{"compound": "Ga₃N₂", "space_group": "P4̄m2, No. 115", "method": "r²SCAN", "atomic volume [Å³/atom]": 13}
{"compound": "Na₆Co₂O₅", "space_group": "P4₂/mnm, No. 136", "system": "transition: Néel", "method": "HSE06 fit to orders", "mean-field Néel temperature T_N from HSE06 energy mapping [K]": 299, "Weiss temperature θ from exchange constants fitted to HSE06 spin-configuration energies [K]": -300, "magnon bandwidth from HSE06 energy mapping [meV]": 34, "HSE06 magnon velocity vm by the energy-mapping method [km s⁻¹]": 13.2}
{"compound": "Al₃BO₆", "space_group": "P1̄, No. 2", "method": "r²SCAN", "theoretical density [g/cm³]": 3.80, "energy relative to the most stable decomposition products [meV/atom]": 138, "E_coh [eV atom⁻¹]": 6.41}
{"compound": "Hf₂TiNbGa₂", "space_group": "P4̄m2, No. 115", "method": "r²SCAN", "atomic volume [Å³/atom]": 18}
{"compound": "Ti₅BAs₃", "space_group": "P6₃/mcm, No. 193", "method": "r²SCAN", "E_form [eV atom⁻¹]": -1.0}
{"compound": "SnGe", "space_group": "P2₁/m, No. 11", "method": "r²SCAN", "theoretical density [g/cm³]": 5.53, "energy relative to the most stable decomposition products [meV/atom]": 50, "E_coh [eV atom⁻¹]": 3.52, "Fermi-level density of states [per eV per atom]": 0.03}
{"compound": "Co₂Al₂S₅", "space_group": "Pm, No. 6", "method": "r²SCAN+rVV10", "atomic volume [Å³/atom]": 19}
{"compound": "MgPdTe", "space_group": "F4̄3m, No. 216", "system": "(3 3 1) slab", "method": "r²SCAN+rVV10", "surface energy γ [J/m2]": 0.9}